DFT results

| Formula | Symmetry | Case | Theory | Remark | Result |
|---|---|---|---|---|---|
| fluorite CaF₂ | - | Be incorporated on the Ca sublattice (Be_Ca) | r2SCAN | this charge state isn't settled | d_min(Be–F), q = +3 1.55 angstrom; off-center displacement of Be (charge state +3) 0.84 angstrom; d_min(Be–F), q = +1 1.58 angstrom; off-center displacement of Be (charge state +1) 0.84 angstrom |
| rutile MgF₂ | #136 | Be incorporated on the Mg sublattice (Be_Mg) | DD-RSH-CAM | - | d_min(Be–F), q = +1 1.53 angstrom; off-center displacement of Be (charge state +1) 0.45 angstrom; d_min(Be–F), q = 0 1.79 angstrom; off-center displacement of Be (charge state 0) 0.02 angstrom |